Simulation summary

[LDA (VWN)] Bi2Sb4O8S in P-1, no. 2 (remark: doubtful: it includes the strain energy of another functional's geometry): ΔH_mix relative to Bi6O8S (R-3) and Sb6O8S (R-3) = 0.405 meV/atom
[DFT-PBEsol] BiSb5O8S in P1, no. 1 (remark: doubtful: the cell and its end members may not have kept one structure): ΔH_mix relative to Bi6O8S (R-3) and Sb6O8S (R-3) = -3.886 meV/atom
[optPBE-vdW] Bi5SbO8S in P1, no. 1 (remark: doubtful: the cell and its end members may not have kept one structure): ΔH_mix relative to Bi6O8S (R-3) and Sb6O8S (R-3) = 0.175 meV/atom